[r2SCAN] Si at the W Σ3 (112) symmetric tilt GB with [1-10] tilt axis (bcc), solute on the most highly compressed W site, 0.74 nm² of boundary per solute atom (remark: this method missed its lab check): impurity segregation energy with respect to the substitutional position in bulk W (negative = attractive) = 0.04 eV